Calculated properties

Formula & Symmetry & Functional & Formation energy [eV atom⁻¹] \\
\hline
Sn2Ge3CSi4 & Cm & GGA-PBEsol & 0.3 \\